DFT results

Formula  Symmetry  Case  Theory  Result
BiMnNa  P4/nmm, No. 129  neutral H interstitial, 24-atom cell, from the pure elements  DFT (PBEsol)  defect formation energy 0.38 eV
(100) AuLa2Rh2 surface  P4/mbm, No. 127  3.7 Å film  N12  work function 2.37 eV